Compound; Space group; System; Theory; Remark; Result
rhombohedral ordered Sn₀.₂Si₀.₈C; R3m; -; PW91; -; "theoretical largest gap near EF 0.775 eV; theoretical energy gap between occupied and unoccupied states 0.775 eV"
Zn3S2Se; I-4m2; neutral Se vacancy, under -1.5% of biaxial strain in the (001) plane, 30-atom cell; HSE06@PBE; -; "theoretical largest gap near EF 2.659 eV; theoretical energy gap between occupied and unoccupied states 2.659 eV"
InGa2AlAs4; Pm; -; HSE06; doubtful; theoretical largest gap near EF 0.857 eV
monoclinic K₆BiSbS₈; Cm; point defect Sr_{K} (site 1 of 4), Sr doping level: 16.7%; HSE06@PBE; -; "theoretical largest gap near EF 1.006 eV; theoretical energy gap between occupied and unoccupied states 0.698 eV; total magnetic moment per cell 0.991 μ_B; maximum atom-resolved spin moment 0.132 μ_B"
trigonal Hf₂ZrS₃Se₃; P3m1; -; PBE+D3(BJ); -; "theoretical largest gap near EF 0.453 eV; theoretical energy gap between occupied and unoccupied states 0.453 eV"
rhombohedral calcium lead fluoride (CaPbF₄); R3̄m; -1% in-plane biaxial strain, (0001)-oriented (pseudocubic {111}); PBE0@PBE; -; "theoretical largest gap near EF 6.588 eV; theoretical energy gap between occupied and unoccupied states 6.588 eV"
Cd3ZnS2Te2; Cmm2; Au substituting for Zn, 1 in 4; r²SCAN; -; "theoretical largest gap near EF 0.818 eV; theoretical energy gap between occupied and unoccupied states 0.000 eV"
tetragonal ordered Sn₀.₅Si₀.₅O₂; P4̄2₁m; -; HSE03; -; "theoretical largest gap near EF 3.615 eV; theoretical energy gap between occupied and unoccupied states 3.615 eV"
monoclinic ordered Ga₀.₄Al₀.₆P₀.₆As₀.₄; Cm; -; revPBE+D3(BJ); -; "theoretical largest gap near EF 1.513 eV; theoretical energy gap between occupied and unoccupied states 1.513 eV"
triclinic indium gallium aluminum phosphide (In₃Ga₂AlP₆); P1; -; PBE; -; "theoretical largest gap near EF 1.234 eV; theoretical energy gap between occupied and unoccupied states 1.234 eV"
chalcopyrite BeSiN₂; -; point defect S_{N}, 1 of 16 replaced; PBEsol+D3; -; "theoretical largest gap near EF 2.455 eV; theoretical energy gap between occupied and unoccupied states 0.000 eV"
InGaAl4N6; Cm; S substituting for N (site 5 of 6), 8.33% S; HSE06; doubtful: the moment doesn't fit the electron count, so bands are partly filled on this k-mesh; "theoretical largest gap near EF 2.106 eV; theoretical energy gap between occupied and unoccupied states 0.000 eV; total magnetic moment per cell 0.748 μ_B; maximum atom-resolved spin moment 0.099 μ_B"
aluminum sulfide (AlS); -; point defect Sn_{Al} in a sheet, 1 of 18 replaced; HSE06; -; "theoretical largest gap near EF 2.360 eV; maximum atom-resolved spin moment 0.186 μ_B"
hexagonal ordered Ge₁.₅Si₁.₅N₄; P6̄; neutral point defect Si_{Ge}, supercell of 28 atoms; LDA; -; "theoretical largest gap near EF 3.007 eV; theoretical energy gap between occupied and unoccupied states 3.007 eV"
trigonal ordered WSe₁.₅Te₀.₅; P3m1; point defect Sb_{Se} (site 2 of 3), Sb doping level: 8.33%; PBE+D3(BJ); -; "theoretical largest gap near EF 0.592 eV; theoretical energy gap between occupied and unoccupied states 0.000 eV"
ZrSn2S6; P-3m1; -; RPBE; -; "theoretical largest gap near EF 0.959 eV; theoretical energy gap between occupied and unoccupied states 0.959 eV"